1. tetragonal Ba2InO4 (I4/mmm, No. 139): SevenNet-l3i5 (machine-learned potential) formation energy per atom -2.04 eV atom⁻¹
2. SiF4 (C2/c): DFT (LDA) (remark: doubtful: it includes the strain energy of another functional's geometry) formation energy per atom -3.28 eV atom⁻¹